DFT results

Zr2PtCo3Si4 (P-4m2)
functional: r²SCAN
elastic constant C33: 325.6 GPa
elastic constant C44: 98.26 GPa
ν_VRH: 0.301
polycrystalline longitudinal elastic wave velocity vl: 6.364 km/s
isotropic aggregate VS: 3.396 km/s
Debye temperature ΘD from the average sound velocity: 469.8 K

InAg₄Ba₂Si₃ (No. 115)
functional: GGA-PBEsol
elastic constant C33: 106.1 GPa
elastic constant C44: 40.52 GPa
ν_VRH: 0.296
polycrystalline longitudinal elastic wave velocity vl: 4.106 km/s
isotropic aggregate VS: 2.208 km/s
Debye temperature ΘD from the average sound velocity: 261.4 K

ordered PbS₀.₅Te₀.₅ (No. 123)
functional: r²SCAN
elastic constant C33: 123.2 GPa
elastic constant C44: 16.13 GPa
ν_VRH: 0.256
polycrystalline longitudinal elastic wave velocity vl: 3.336 km/s
isotropic aggregate VS: 1.912 km/s
Debye temperature ΘD from the average sound velocity: 201.0 K

Cs₂GeBr₄ (No. 139)
functional: WC
elastic constant C33: 34.80 GPa
elastic constant C44: 2.68 GPa
ν_VRH: 0.333
polycrystalline longitudinal elastic wave velocity vl: 2.648 km/s
isotropic aggregate VS: 1.325 km/s
Debye temperature ΘD from the average sound velocity: 131.7 K

CsClF₂ (No. 194)
functional: BLYP
elastic constant C33: 20.13 GPa
elastic constant C44: 0.33 GPa
ν_VRH: 0.445

Ir₃PtZr₂Si₄ (No. 115)
functional: r²SCAN
elastic constant C33: 271.2 GPa
elastic constant C44: 75.24 GPa
ν_VRH: 0.369
polycrystalline longitudinal elastic wave velocity vl: 5.206 km/s
isotropic aggregate VS: 2.369 km/s
Debye temperature ΘD from the average sound velocity: 316.9 K

Sc3Ir2Cd3 (P-62m)
functional: HSE
elastic constant C33: 177.8 GPa
elastic constant C44: 43.81 GPa
ν_VRH: 0.310
polycrystalline longitudinal elastic wave velocity vl: 4.261 km/s
isotropic aggregate VS: 2.235 km/s
Debye temperature ΘD from the average sound velocity: 276.3 K

ZrTe₂ (No. 186)
functional: r²SCAN+D3(BJ)
elastic constant C33: 33.82 GPa
elastic constant C44: 8.29 GPa
ν_VRH: 0.241